Computed values

| Formula | System | Theory | Remark | Passivation reaction energy (negative if exothermic) exchanging atoms with orthorhombic S8 and N2 molecules (Fermi level at mid-gap of Si) [eV] |
|---|---|---|---|---|
| S atom substituting the N of an N dangling bond with two Si back-bonds near the interface of Si2N2O with Si(001) | z = 0.4 Å into amorphous Si2N2O, with z = 0 at interface 1 | HISS | one site in one model; not checked against measurements | 0.40 |